RPBE gives the (001) facet of ScPt3B (space group P4mm) an adsorption energy of H by RPBE of -0.06 eV, an adsorption energy of CH3 by RPBE of 1.01 eV and an adsorption energy of H less that of CH3 by RPBE of -1.07 eV.
RPBE gives the (100) facet of pyrite-type rhodium ditelluride an adsorption energy of H by RPBE of -0.05 eV, an adsorption energy of CO by RPBE of -0.74 eV and an adsorption energy of H less that of CO by RPBE of 0.69 eV.